Compound, Theory, Remark, Energy required to break the bond at T = 0 K [eV]
the gas-phase dissociation B(SiH3)Cl2 → B(SiH3)Cl + Cl, r2SCAN-D4//ωB97X-D3(BJ), not checked against measurements, 4.95
reaction Rh(C2H4)(CO)(g) → Rh(C2H4)(g) + CO(g), B2GP-PLYP-D3(BJ)//ωB97X-D3(BJ), not checked against measurements, 1.86
gas-phase dissociation Ti(tBu)Cl3 → Ti(tBu)Cl2 + Cl, ωB97M-V//ωB97X-D3(BJ), not checked against measurements, 4.15
gas-phase dissociation SiH3(NMe2) → SiH3 + NMe2, PBE0-D3(BJ)//ωB97X-D3(BJ), not checked against measurements, 3.60